Q: What does BLYP give for NbRe (space group Cmmm) (remark: without LO-TO splitting)?
A: The highest Γ-point phonon frequency is 214 cm⁻¹.

Q: What does MACE-MPA-0 (machine-learned potential) give for AgFeAsCl (space group R3m) (remark: not the ground state; doubtful: it relaxed to a cell whose proportions differ from the given one's by over 8%; without LO-TO splitting)?
A: The highest Γ-point phonon frequency is 236 cm⁻¹.